Computed values

Calculations on the reaction Zn-O-H* + LaCp3 → Zn-O-La(C5H5)2* + CpH (next cycle's ligand exchange; following O-H* + ZnMe2 → O-ZnMe* + CH4 and then O-ZnMe* + H2O → O-Zn(OH)* + CH4; the grafted Zn is bonded to one O and one OH of the surface) on α-cristobalite SiO2(101) with a single-silanol density of 4.9 nm⁻² (1.63 nm² cell) with r²SCAN+rVV10 (remark: this method missed its lab check on barriers; other bonds change too) yield an activation barrier (from the adsorbed state) of 0.39 eV, a transition-state energy (relative to the separated reactants) of -1.26 eV, a reverse barrier (from the adsorbed products) of 0.54 eV and an overall barrier (largest rise from any state to a later one, desorption included) of 0.79 eV.
Calculations on the etch step (*N)2(*NH)SiBr + HF(g) → (*N)2(*NH)SiF + HBr(g) (HF replacing Br) on β-Si3N4(0001) with a mixed termination of 6.0 NH2 nm⁻² and 6.0 NH nm⁻² (1.50 nm² cell) with HSE06-D3(BJ)//r²SCAN+rVV10 with a CCSD(T) cluster correction (remark: r2SCAN+rVV10 missed its lab check on barriers) yield an activation barrier (from the adsorbed state) of 1.89 eV.
Calculations on the reaction SiH2Br2(g) → SiH2Br* + Br* (dissociative adsorption; SiH2Br goes to the Si rest atom and Br to the Si adatom) at an adatom and the nearest rest atom (bare Si and bare Si) on clean (111) surface of silicon in its 2×2 adatom reconstruction (1.54 nm² cell) with RPBE//r²SCAN+rVV10 (remark: r2SCAN+rVV10 missed its lab check on barriers; a lower path may exist) yield an activation barrier (from the adsorbed state) of 0.29 eV, a transition-state energy (relative to the separated reactants) of 0.53 eV, a reverse barrier of 1.99 eV and an overall barrier (largest rise from any state to a later one) of 0.53 eV.
With HSE06-D3(BJ)//r²SCAN+rVV10, we obtain for the reaction O-H* + Ti(OiPr)4 → O-Ti(OiPr)3* + iPrOH (first ligand exchange) on m-HfO2(-111) carrying 2.3 terminal OH/nm², 2.3 bridging OH/nm² and 2.3 H2O/nm² (1.31 nm² cell) (remark: r2SCAN+rVV10 missed its lab check on barriers; a higher saddle may lie on the way) an activation barrier (from the adsorbed state) of 0.72 eV, a transition-state energy (relative to the separated reactants) of -1.64 eV and a reverse barrier (from the adsorbed products) of 0.25 eV.